When a substitutional nitrogen impurity (N_O) in low-density (5.24 g cm⁻³) amorphous InGaZnO<sub>4</sub> (charge 0, with N bonded to Zn at 1.96 Å, Zn at 2.18 Å, In at 2.22 Å, In at 2.24 Å) is calculated with r2SCAN meta-GGA (remark: a learned potential made the glass), the Bader effective charge of that N is -1.22 e.